Ca2Ni3AlSi4 (space group P-4m2), Sn substituting for Al, 1 in 4
functional: r2SCAN
lattice constant a: 3.959 Å
c-axis lattice parameter: 10.06 Å
average distance from the impurity site to the 8 nearest atoms: 2.724 Å
volume change per atom: 1.221 %

UPtIn (space group P-62m), (10-10) surface, 12.6 Å film
functional: LDA
remark: doubtful
DOS within ~0.2 eV of EF: 2.816 states/eV per atom
spin polarization around the Fermi energy: 28.61 %
highest spin moment of any atom: 2.208 μB

tetragonal MoNZr(100) surface (space group P4/nmm), 11.2 Å film
functional: HSE06
DOS within ~0.2 eV of EF: 0.388 states/eV per atom

tetragonal AlInS4Sr (space group P4/nbm)
functional: PET-OMat-S (machine-learned potential)
Voigt–Reuss–Hill shear modulus: 16.81 GPa
Young's modulus (Voigt–Reuss–Hill average): 42.84 GPa
elastic stiffness coefficient c11: 49.65 GPa
elastic stiffness coefficient c12: 18.47 GPa
elastic stiffness coefficient c13: 15.39 GPa
elastic stiffness coefficient c33: 96.45 GPa

h-InO3Y, Au_In, 1 in 6
functional: r2SCAN
lattice constant a: 6.318 Å
c-axis lattice parameter: 12.17 Å
average distance from the impurity site to the 5 nearest atoms: 2.136 Å
volume change per atom: -0.025 %

Ag2CuAlSn (space group Fmm2)
functional: N12
remark: doubtful: it includes the strain energy of another functional's geometry
formation energy: 0.10 eV/atom

rhombohedral AsScSeY (space group R3m), V_Sc^0, 28-atom cell, from the pure elements
functional: r2SCAN
defect formation enthalpy ΔHf: 2.86 eV

rhombohedral B2Cr (space group R-3m)
functional: PBEsol
DOS within ~0.2 eV of EF: 0.405 states/eV per atom